r²SCAN+rVV10 gives orthorhombic Y3InO [Ama2, #40] a permittivity at 633 nm (ε1) of -2.2 and a permittivity at 633 nm (ε2) of 14.

r2SCAN gives orthorhombic CoPt3 [Pmm2, #25] a permittivity at 633 nm (ε1) of -15 and a permittivity at 633 nm (ε2) of 26.

r2SCAN gives tetragonal Y2AgGa2 [P4/mbm, #127] a permittivity at 633 nm (ε1) of -4.1 and a permittivity at 633 nm (ε2) of 14.

r2SCAN predicts that BaScOsO6 [P312] has a permittivity at 633 nm (ε1) of 7.2 and a permittivity at 633 nm (ε2) of 0.12.

r2SCAN gives monoclinic Ba3Mg2In4 [C2/m, #12] a permittivity at 633 nm (ε1) of -2.1 and a permittivity at 633 nm (ε2) of 14.

r²SCAN+rVV10 gives monoclinic Ba6GaBr5 [C2/m, #12] a permittivity at 633 nm (ε1) of -0.34 and a permittivity at 633 nm (ε2) of 5.2.

r2SCAN predicts that cubic Al [P4132, #213] has a permittivity at 633 nm (ε1) of -59 and a permittivity at 633 nm (ε2) of 17.

r2SCAN gives tetragonal SrCu9Ga4 [I4/mcm, #140] a permittivity at 633 nm (ε1) of -5.5 and a permittivity at 633 nm (ε2) of 13.

r2SCAN predicts that tetragonal Hf2MnZn [P4/mmm, #123] has a permittivity at 633 nm (ε1) of 12 and a permittivity at 633 nm (ε2) of 23.

r2SCAN predicts that YRuSb [Pnma] has a permittivity at 633 nm (ε1) of 6.9 and a permittivity at 633 nm (ε2) of 15.

r2SCAN predicts that Y3Pt3In2Sn [Amm2] has a permittivity at 633 nm (ε1) of 5.4 and a permittivity at 633 nm (ε2) of 20.

r2SCAN predicts that monoclinic Y6P2TeS3 [C2/m, #12] has a permittivity at 633 nm (ε1) of -0.95 and a permittivity at 633 nm (ε2) of 2.9.